{"compound": "pristine iridium (111) substrate", "system": "O atom (bonded to C, and to Ir of the surface) of intact adsorbed HCOOH, coverage 0.98 per nm²", "method": "r²SCAN+rVV10", "internuclear distance of the oxygen-carbon bond [Å]": 1.23, "distance from adsorbate O to the bonded surface Ir atom [Å]": 2.16, "vertical position with respect to the top non-H surface atom prior to adsorption [Å]": 2.2}
{"compound": "wurtzite AlN doped with 16.7% La on the cation sites", "system": "(0001) film at -2% biaxial strain, one quasi-random Al40La8N48 cell", "method": "r²SCAN+rVV10", "remark": "not checked against measurements", "c-axis longitudinal speed of sound under open-circuit conditions [km s⁻¹]": 8.97}
{"compound": "Ga dangling bond (backed by two As and one O) with added F near the interface of Al2O3 on cation-terminated In0.5Ga0.5As(001)", "system": "0.3 Å into the In0.5Ga0.5As from interface 2, the lower cation-terminated (001) face of In0.5Ga0.5As against Al2O3", "method": "r2SCAN", "remark": "one site in one model; the site was built around H, so may be tight; a lower structure may be missing; the passivant also bonds to other atoms; not checked against measurements", "binding energy (positive if bound) relative to interstitial F 6.6 Å into the In0.5Ga0.5As (Fermi level at the VBM of In0.5Ga0.5As) [eV]": 1.67, "binding energy (positive if bound) relative to interstitial F 6.6 Å into the In0.5Ga0.5As (Fermi level at mid-gap of In0.5Ga0.5As) [eV]": 1.67, "binding energy (positive if bound) relative to interstitial F 6.6 Å into the In0.5Ga0.5As (Fermi level at the CBM of In0.5Ga0.5As) [eV]": 1.67}
{"compound": "Mg-Mo codoped zincblende AlN with 25% and 8.33% of the cations replaced, respectively", "system": "stress-free, one quasi-random Al32Mg12Mo4N48 cell", "method": "r²SCAN+rVV10", "average Bader charge per Al atom [e]": 2.48, "average Bader charge per Mg atom [e]": 1.69, "average Bader charge per Mo atom [e]": 2.25, "average Bader charge per N atom [e]": -2.27}
{"compound": "Si(100)-(2×1):H,OH (one of each per dimer, OH at the same end of every dimer in a row)", "system": "band of the bend of SiH bonded to three Si (2 modes per cell) at the reacting site before the step O-H* + HfCl4 → O-HfCl3* + HCl, 1.2 nm² cell", "method": "PBEsol", "harmonic vibrational frequency (intensity-weighted average) [cm^-1]": 578}
{"compound": "the reaction Cu(Me-amd)* + O* → Cu* + CH3NC(CH3)(O)NCH3* on Cu(111)", "system": "Me-amd: N,N'-dimethylacetamidinate", "method": "rev-vdW-DF2", "remark": "this method puts whole depositions too far uphill", "ΔrE for separately adsorbed species [eV]": 1.24}
{"compound": "amorphous In-Ga-Zn oxide (In:Ga:Zn = 1:1:4)", "system": "Zn atom (with a share of the trapped electrons; neighbours O at 1.95, 2.00 and 2.06 Å; nearest metal In at 2.68 Å; 2.48 Å from the defect) at interstitial H (charge -1; as a hydroxyl; nearest metals Ga at 2.4 Å, Zn at 2.5 Å, Zn at 2.6 Å, Ga at 2.8 Å and Ga at 3.0 Å)", "method": "LAK ΔSCF on r²SCAN geometries", "remark": "not checked against measurements; a learned potential made the glass; it may ionize in a larger cell; metals trap two of the electrons, and in HSE06 such forms are almost never as stable as charge +1; without the cell's charged background, about 0.2 eV higher per unit of positive charge", "ΔEB(Zn 2p) with respect to the pristine-film Zn average [eV]": 0.24}
{"compound": "a 5-atom Pd cluster on bare α-Al2O3(0001)", "system": "lowest heaped or upright form", "method": "r²SCAN+rVV10", "minimum Pd–Pd distance within the cluster [Å]": 2.55, "min. distance to a surface oxygen atom [Å]": 2.17, "cluster net charge from Bader analysis [e]": -0.29, "ms of the cluster (Hirshfeld, net) [Bohr magnetons]": 1.9, "energy to detach the cluster from the support with its shape held frozen (positive if bound) [eV]": 4.34}